DFT results

Calculations on the vacancy–vacancy complex (Va$_{Hf}$–Va$_{O}$) in m-hafnia (at the O site with 3 Hf neighbors (average distance 2.08 Å), spin moment 0 μB in the 0 charge state and 1 μB in the -1 charge state, with the 0 charge state in a metastable structure) with DD-r²SCAN (remark: a lower electronic state was found; one charge is never the lowest (negative U); one vibration describes it poorly; such values missed their lab check) yield a Huang–Rhys factor in charge state 0, starting from the geometry of charge state -1 of 37, an effective harmonic phonon energy of the q = 0 potential energy curve in the 0/-1 configuration coordinate diagram of 80 meV, a Huang–Rhys factor in charge state -1, starting from the geometry of charge state 0 of 120 and an effective harmonic phonon energy of the q = -1 potential energy curve in the 0/-1 configuration coordinate diagram of 33 meV.